{"formula": "monoclinic MoSnSe4", "sg": "Cm", "case": "at a pressure of 8 GPa", "xc": "rev-vdW-DF2", "mean atomic volume [Å^3/atom]": 20.5}